Crystal & Symmetry & Method & Remark & ΔH$_{f}$ [eV atom⁻¹] \\
\hline
magnesium boron nitride & No. 123 & PET-OMat-S (machine-learned potential) & - & -0.9 \\
titanium tungsten aluminum carbide Ti$_{3}$W$_{3}$Al$_{2}$C$_{4}$ & No. 164 & HSE06 & - & -0.4 \\
Pb$_{6}$S$_{2}$SeTe$_{3}$ & No. 8 & PBEsol & - & -0.4 \\
Ti6PtTe2 & P-62m & PET-OMat-S (machine-learned potential) & - & -0.5 \\
indium tin selenide InSnSe$_{3}$ & No. 162 & LDA & - & -0.4 \\
lead cadmium tin selenide Pb$_{2}$CdSnSe$_{4}$ & No. 166 & PET-OMat-S (machine-learned potential) & - & -0.5 \\
stannite-type CuGaSe$_{4}$Zn$_{2}$ & - & r2SCAN+SOC & doubtful: it includes the strain energy of another functional's geometry & -0.7 \\
intermetallic LiScCuAl & No. 216 & mBEEF & - & -0.4 \\
Cs2HgGeSe4 & I-42m & optB88-vdW & doubtful: it includes the strain energy of another functional's geometry & -0.7 \\
calcium nickel palladium silicide CaNiPdSi$_{2}$ & No. 119 & LDA & - & -0.8 \\
calcium barium bromide CaBa$_{2}$Br$_{6}$ & No. 166 & r2SCAN+rVV10 & - & -2.5 \\
RbVI6 & C2/m & TM & - & -0.8 \\